| Formula | System | Theory | Remark | Result |
|---|---|---|---|---|
| Al substituting for Ni at the asymmetric 52.2° grain boundary (3 -4 0)/(2 -11 10) (Σ75) in CsCl-type NiAl | lowest arrangement found, 1.63 antisite atoms per nm² | RPBE | not checked against measurements; a lower structure may exist | average ΔE_seg per antisite with respect to substitution in bulk NiAl (negative values favor segregation) -1.53 eV |
| titanium substituted for aluminum at the coincidence interface of NiAl(110) and oxygen-terminated alpha-quartz SiO2(0001) | one solute atom per 1.74 nm², matched at 15:8 surface cells, rotated by 30°, SiO2 strained by 2.9% and 0.8% | PBEsol | not checked against measurements; an idealized interface, with no sites tried inside the SiO2; the partner has distorted | E_seg,min (from a substitutional site in bulk NiAl, negative if bound) -0.87 eV |
| Si substituting for Ni at the coincidence interface of NiAl(110) with bcc Ta(110) | substituting for Ni 1.1 Å from the interface plane, one solute atom per 0.70 nm², matched at 2:3 surface cells, rotated by 0°, Ta strained by 0.1% and 0.1% | r2SCAN | not checked against measurements; an idealized interface, with no sites tried inside the Ta; a lower, rearranged form isn't counted | segregation energy relative to a substitutional site in bulk NiAl (negative = favorable segregation) -0.81 eV |